DFT results

With r²SCAN+rVV10, we obtain for a free-standing ZrO2 slab (parent phase: monoclinic P21/c, orientation: (010), cation layers: 6) (surface loading of 1 NH3 for every 27 Å² of each face) (remark: not checked against measurements; sensitive to the arrangement of H; the k-mesh can miss a band edge) an energy from the valence band maximum to the vacuum level (average of both surfaces) of 6.23 eV, a mean electron affinity of the two faces of 2.34 eV and a computed band-gap energy (counting any surface states) of 3.9 eV.